Computed values

[HSE06 hybrid DFT] ordered In0.5Al0.5P (space group #115), chromium replacing aluminum: nearest-neighbour Cr–P distance, charge state +1 = 2.34 Å, magnitude of the Cr displacement from its lattice site for defect charge +1 = 0.01 Å, nearest-neighbour Cr–P distance, charge state 0 = 2.39 Å, magnitude of the Cr displacement from its lattice site for defect charge 0 = 0.13 Å, nearest-neighbour Cr–P distance, charge state -1 = 2.44 Å, magnitude of the Cr displacement from its lattice site for defect charge -1 = 0.01 Å